Q: What does a hydrogen-like model (on r2SCAN's band mass) give for La on Th's site in Th5O6Se4 (I4/mmm)?
A: The acceptor level above the VBM is 0.02 eV and the distance of the deepest charge transition level from the closer band edge is 0.02 eV.

Q: What does r2SCAN+rVV10 give for SrBiS$_{2}$F (P4/nmm, No. 129)?
A: The magnetic moment per atom is 0.00 Bohr magnetons per atom.

Q: What does r²SCAN give for a (211)-oriented Ho1 Ni4 P2 surface (P4₂/mnm)?
A: The H adsorption energy (r2SCAN) is -0.82 eV, the CH$_{3}$ adsorption energy using the regularized-restored SCAN (r²SCAN) functional is 0.20 eV and the r2SCAN adsorption energy of H relative to that of CH$_{3}$ is -1.02 eV.

Q: What does VASP (HSE06 on PBE+U geometries) give for the Be impurity in a 10 nm Al$_{9}$Ga$_{12}$In$_{15}$N$_{36}$ layer?
A: The defect level (VBM = 0) is 0.9860 eV, the log₁₀ τ$_{SRH}$ is -8.11 s and the log₁₀ IQE at 10 A/cm² is -0.856 %.

Q: What does PBE give for the (210) surface of B2 PdBe (Pm-3m)?
A: The E$_{vac}$ − E$_{F}$ is 4.58 eV.

Q: What does our DFT code (r2SCAN) give for GaAs, doped with 10^19.12 cm⁻³ Zn, grown at 1000 °C with anion share 0.42?
A: The log10 of the free hole concentration p in cm⁻³ is 19.12, the compensating charge density (log10 of the value in cm⁻³) is 13.26, the decimal logarithm of the solubility in atoms per cubic centimetre is 20.72 and the chemical potential excess over saturation is -0.917 eV.

Task: estimate the r2SCAN+rVV10 result for CsLuO$_{2}$ (P2$_{1}$/m, No. 11).
Answer: average volume per atom 19.6 Å³ per atom

Task: estimate the r2SCAN+rVV10 result for ordered Cd$_{0.6}$Zn$_{0.4}$Cl$_{2}$ (R-3m, No. 166).
Answer: magnetic moment per atom 0.00 Bohr magnetons per atom

Task: estimate the r2SCAN+rVV10 result for BaCd$_{2}$I$_{6}$ (Cmmm, No. 65).
Answer: E$_{form}$ -1.06 eV/atom

Task: estimate the r2SCAN broken-symmetry total energies result for NV⁻ in 3C-SiC with back Sn at (−0.7, −0.7, 0)% strain, 2.3% ¹³C and 2.1% ²⁹Si.
Answer: triplet-to-singlet excitation energy 0.17 eV

Task: estimate the r²SCAN result for ZnSc$_{2}$Al$_{2}$O$_{7}$ (R3m, No. 160).
Answer: average volume per atom 10.6 Å³ per atom

Q: What does r2SCAN+rVV10 give for Nb2Mo2O11 (Imm2)?
A: The average volume per atom is 13.1 Å³ per atom.

Q: What does r2SCAN+rVV10 give for LaSI (Pbca)?
A: The E$_{form}$ is -2.21 eV/atom.

Task: estimate the PBE result for Sr$_{2}$La$_{7}$In$_{3}$N$_{3}$ (Cmmm, No. 65).
Answer: average volume per atom 27.8 Å³ per atom

Q: What does VASP (HSE06 on PBE+U geometries) give for an impurity atom of zinc in the AlN lattice?
A: The defect level (VBM = 0) is 0.9162 eV and the energy barrier for hole capture is 0.114 eV.

Q: What does HSE06+D3 give for kesterite Cu₂ZnGeS₄ (I4̄)?
A: The E$_{form}$ is -0.58 eV/atom.

Q: What does VASP (PBEsol with hybrid band edges) give for Ge, doped with 10^20.5 cm⁻³ Ga, grown at 750 °C with 10^0 bar of hydrogen (remark: in holes, at the solubility limit)?
A: The log₁₀(doping limit/cm⁻³) is 20.54.

Task: estimate the r2SCAN+rVV10 result for the (010) surface of Lu2HgS4 (Pnma) (remark: perhaps lowered by a distortion).
Answer: surface formation energy 0.81 J/m^2

Q: What does r2SCAN+rVV10 give for MgCl$_{2}$ (P4$_{2}$/nmc, No. 137)?
A: The magnetic moment per atom is 0.00 Bohr magnetons per atom.

Q: What does r2SCAN+rVV10 give for Li2 Rb1 Sb1 (Fm3̄m)?
A: The density is 3.67 g/cm3 and the E$_{coh}$ is 2.27 eV/atom.

Q: What does r²SCAN give for tetragonal NiZn?
A: The magnetic moment per atom is 0.00 Bohr magnetons per atom.

Task: estimate the r²SCAN result for Pt$_{2}$InSn$_{2}$ (P-3m1, No. 164).
Answer: density 11.46 g/cm3, energy above the convex hull of competing phases 156 meV atom⁻¹, E$_{coh}$ 4.48 eV/atom and total DOS at the Fermi energy 0.33 per eV per atom

Q: What does VASP (PBE, half hole) give for the Si–Si dimer with HO on the left atom and F on the right?
A: The oxygen 1s binding-energy shift ΔE$_{B}$ is -0.19 eV, the Si 2p binding energy shift of the left atom is 0.83 eV and the Si 2p chemical shift for the right-hand atom is 1.01 eV.

Q: What does our DFT code (PBE) give for Pt$_{3}$Ru on Ru(0001) at 250 °C and 100 Pa (remark: counted from water less hydrogen)?
A: The ΔE_O is 1.20 eV.